Calculated properties

a (010)-oriented ordered Mg0.5Zn0.5O surface (space group C2/m) (film thickness 4.5 Å) was studied in DFT (r2SCAN), where its electron affinity (EA) equals 3.9 eV.